Compound, Case, Method, Remark, Impurity segregation energy with respect to the substitutional position in bulk Ag (negative = attractive) [eV]
Ga solute at the Σ9(221)[1-10] STGB in fcc Ag, "substitutional at an Ag site 2.5 Å from the GB plane, one solute per 0.76 nm²", DFT (r2SCAN), this method missed its lab check, -0.04